Calculated properties

Q: What does PBEsol give for ZnPtF6 (R-3m)?
A: The density is 4.412 g/cm^3, the mean nearest-neighbour (NN) spacing is 1.971 Å and the lattice constant c is 5.653 Å.
When ZnPtF6 (LiSbF6 type, R-3) is measured, the density is 6.31 g/cm³ (powder).

Task: estimate the PBEsol result for ordered Ga0.75Al0.25Sb (Pm).
Answer: density 5.223 g/cm^3 and mean nearest-neighbour (NN) spacing 2.650 Å

Task: estimate the PBE result for YAlO3 (R-3c).
Answer: density 5.254 g/cm^3, mean nearest-neighbour (NN) spacing 1.975 Å, lattice parameter a 5.305 Å, lattice constant c 12.75 Å and mean bond length between the Y site and its 3 nearest neighbours 2.246 Å
In experiments on YAlO3 (orthorhombic perovskite, Pnma), the density is 5.35 g/cm³.

Q: What does LDA give for high-temperature clinoenstatite (MgSiO3) (C2/c)?
A: The density is 3.183 g/cm^3, the mean nearest-neighbour (NN) spacing is 1.689 Å, the lattice parameter a is 9.985 Å, the lattice parameter b is 8.619 Å, the lattice constant c is 5.266 Å and the conventional-cell β is 112.4 °.
Measurements on MgSiO3 (enstatite (orthorhombic), Pbca) find a density of 3.18 g/cm³ (synthetic).

Task: estimate the r2SCAN result for orthorhombic SrSnO3 (Pnma).
Answer: density 6.338 g/cm^3, mean nearest-neighbour (NN) spacing 2.155 Å, lattice parameter a 5.740 Å, lattice parameter b 8.101 Å, lattice constant c 5.732 Å and smallest separation between any tin atom and another atom 2.063 Å
When SrSnO3 (Pnma) is measured, the density is 6.434 g/cm³ (perovskite, from unit-cell volume) and a = 4.033 Å (perovskite, on the paper's own axes).

Q: What does PBE+D3(BJ) give for AlB5P6 (Amm2)?
A: The density is 2.243 g/cm^3, the mean nearest-neighbour (NN) spacing is 1.883 Å, the lattice parameter a is 6.881 Å, the lattice parameter b is 3.284 Å, the lattice constant c is 17.48 Å and the P-site bond distance averaged over the first neighbor shell is 1.880 Å.

Task: estimate the PBEsol result for Mo3Cr3Pb2 (R32).
Answer: density 11.48 g/cm^3, mean nearest-neighbour (NN) spacing 2.557 Å, lattice parameter a 7.149 Å, lattice constant c 8.413 Å and mean bond length between the Pb site and its 12 nearest neighbours 2.805 Å

Q: What does PBEsol give for Cs-I?
A: The density is 2.042 g/cm^3, the mean nearest-neighbour (NN) spacing is 5.197 Å, the lattice parameter a is 6.001 Å and the mean bond length between the Cs site and its 8 nearest neighbours is 5.197 Å.
Experimentally, Cs (Im-3m) has a density of 1.87 g/cm³ (bcc, 298 K) and a = 6.05 Å (bcc, equilibrium value at absolute zero).

Task: estimate the PBE result for Ca2NdIn (Fm-3m).
Answer: density 4.316 g/cm^3, mean nearest-neighbour (NN) spacing 3.487 Å, lattice parameter a 8.052 Å and mean bond length between the Ca site and its 8 nearest neighbours 3.487 Å

Q: What does PBEsol give for SnSb2O6 (R3) (ordered, space group R3, 45% unlike pairs)?
A: The density is 5.540 g/cm^3, the mean nearest-neighbour (NN) spacing is 2.040 Å, the lattice parameter a is 5.626 Å and the lattice constant c is 30.06 Å.

Q: What does rev-vdW-DF2 give for ordered W0.5Mo0.5O2 (P-3m1)?
A: The density is 8.254 g/cm^3, the mean nearest-neighbour (NN) spacing is 2.044 Å, the lattice parameter a is 2.825 Å, the lattice constant c is 20.02 Å and the mean bond length between the O site and its 3 nearest neighbours is 2.044 Å.

Task: estimate the PBE result for MgMn5S3Se3 (P3m1).
Answer: density 3.597 g/cm^3, mean nearest-neighbour (NN) spacing 2.481 Å, lattice parameter a 4.112 Å, lattice constant c 19.93 Å and mean bond length between the Mn site and its 4 nearest neighbours 2.517 Å

Q: What does PBEsol give for rock-salt LiCl (Fm-3m) (+4.5% biaxial strain in the (110) plane)?
A: The density is 2.031 g/cm^3, the mean nearest-neighbour (NN) spacing is 2.562 Å, the smallest first-neighbour distance of chlorine is 2.562 Å, the longest Cl bond length in the first coordination shell is 2.644 Å and the strain component in the direction normal to (110) is -2.075 %.
In experiments on unstrained LiCl (rock salt, Fm-3m), the density is 2.068 g/cm³ (295 K, X-ray density).

Task: estimate the PBE result for B3 BeS (-2% strain applied along the [001] axis).
Answer: density 2.372 g/cm^3, mean nearest-neighbour (NN) spacing 2.106 Å, smallest first-neighbour distance of beryllium 2.106 Å, longest Be bond length in the first coordination shell 2.106 Å and mean strain normal to the load axis 0.581 %
Measurements on unstrained BeS (cubic, F-43m) find a density of 2.36 g/cm³ (298 K).

Q: What does PBEsol give for Ba2CeMoSe6 (P4/mmm)?
A: The density is 5.659 g/cm^3, the mean nearest-neighbour (NN) spacing is 2.775 Å, the lattice parameter a is 5.271 Å, the lattice constant c is 10.40 Å and the Se-site bond distance averaged over the first neighbor shell is 2.601 Å.

Q: What does PBE give for ordered Ba0.5Sr0.5Mg2Sb2 (P-3m1)?
A: The density is 4.210 g/cm^3, the mean nearest-neighbour (NN) spacing is 3.020 Å, the lattice parameter a is 4.785 Å, the lattice constant c is 16.10 Å and the mean bond length between the Sb site and its 4 nearest neighbours is 2.910 Å.

Task: estimate the PBEsol result for YScAl2N4 (R-3m).
Answer: density 4.819 g/cm^3, mean nearest-neighbour (NN) spacing 2.155 Å, lattice parameter a 3.112 Å, lattice constant c 30.05 Å and mean bond length between the Al site and its 6 nearest neighbours 2.117 Å

Task: estimate the PBE result for antifluorite Rb2Se (Fm-3m) (+1.6% biaxial strain in the (110) plane).
Answer: density 3.043 g/cm^3, mean nearest-neighbour (NN) spacing 3.515 Å, smallest first-neighbour distance of rubidium 3.515 Å, longest Rb bond length in the first coordination shell 3.562 Å and strain component in the direction normal to (110) -1.326 %
Measurements on unstrained Rb2Se (Fm-3m) find a density of 3.22 g/cm³.

Task: estimate the r2SCAN result for NaScHfTiO6 (F-43m).
Answer: density 5.365 g/cm^3, mean nearest-neighbour (NN) spacing 2.095 Å, lattice parameter a 7.847 Å and mean bond length between the Sc site and its 12 nearest neighbours 2.775 Å

Task: estimate the r2SCAN result for Ta3BiN4O4 (Cm).
Answer: density 8.471 g/cm^3, mean nearest-neighbour (NN) spacing 1.959 Å, lattice parameter a 13.39 Å, lattice parameter b 3.850 Å, lattice constant c 6.946 Å and conventional-cell β 107.4 °

Task: estimate the PBEsol result for HgPb3STe3 (Pmm2).
Answer: density 8.228 g/cm^3, mean nearest-neighbour (NN) spacing 2.869 Å, lattice parameter a 4.490 Å, lattice parameter b 12.05 Å, lattice constant c 4.612 Å and mean bond length between the Pb site and its 4 nearest neighbours 3.123 Å

Task: estimate the PBE result for rock-salt ScN (Fm-3m) (+2% biaxial strain in the (001) plane).
Answer: density 4.124 g/cm^3, mean nearest-neighbour (NN) spacing 2.236 Å, smallest first-neighbour distance of nitrogen 2.236 Å, longest N bond length in the first coordination shell 2.304 Å and strain component in the direction normal to (001) -1.036 %
As measured, unstrained ScN (cubic, Fm-3m) has a density of 4.21 g/cm³ (theoretical (fully dense) density).

Q: What does PBEsol give for SrHfI2 (P-3m1)?
A: The density is 7.722 g/cm^3, the mean nearest-neighbour (NN) spacing is 3.067 Å, the lattice parameter a is 3.706 Å, the lattice constant c is 9.402 Å and the mean bond length between the Hf site and its 6 nearest neighbours is 2.948 Å.

Task: estimate the PBEsol result for Zn7S5Se2 (R3m).
Answer: density 4.574 g/cm^3, mean nearest-neighbour (NN) spacing 2.340 Å, lattice parameter a 3.845 Å, lattice constant c 65.99 Å and mean bond length between the Zn site and its 4 nearest neighbours 2.356 Å